DFT results

Formula	Space group	Method	Mean atomic volume [A^3/atom]
Tl₄RhSbCl₁₂	P4/mmm	r2SCAN+rVV10	25.9
Zr5CoZn4	P4/mmm	r²SCAN	18.0
Sc4BiSb2	I-42d	r²SCAN	24.2
bismuth copper oxide BiCu₆O₈	Fm3̄m	r2SCAN+U	13.5
Ti₄TaIr₅ intermetallic	P4/mmm	r²SCAN	15.1
Fe₂Pd₆Ga intermetallic	C2/m	r²SCAN	14.4
KBa2AcF8	I-4m2	r²SCAN	19.1
Y₆Te₅Se	C2/m	r2SCAN+rVV10	28.2